Calculated properties

Calculations on Bi<sub>2</sub>Sb<sub>2</sub>Te<sub>3</sub>Se<sub>3</sub> [R3m] with r2SCAN+rVV10 yield a ΔE<sub>f</sub> of -0.29 eV per atom. Calculations on Ta<sub>8</sub>GeTe [P4/nmm] with PBE yield a ΔE<sub>f</sub> of -0.10 eV per atom. Calculations on CrCl<sub>2</sub> [I4/mmm] with PBE yield a ΔE<sub>f</sub> of -0.94 eV per atom. Measurements on CrCl2 (Pnnm) find a formation enthalpy of -94.56 kcal/mol (298 K). With r2SCAN, we obtain for LiCuMoO<sub>4</sub> [I-4] a ΔE<sub>f</sub> of -1.81 eV per atom. Calculations on BaNiVS<sub>3</sub> [Cmcm] (spin-restricted) with r2SCAN yield a ΔE<sub>f</sub> of -1.26 eV per atom. Calculations on Fe<sub>2</sub>Cr<sub>2</sub>O<sub>9</sub> [C2/m] with r2SCAN+U yield a ΔE<sub>f</sub> of -1.57 eV per atom. Calculations on C5H2N3Cl [Cm] with r2SCAN+D4 yield a ΔE<sub>f</sub> of 0.31 eV per atom. Calculations on Rb<sub>2</sub>BaSn<sub>6</sub> [P-31m] with r2SCAN yield a ΔE<sub>f</sub> of -0.36 eV per atom.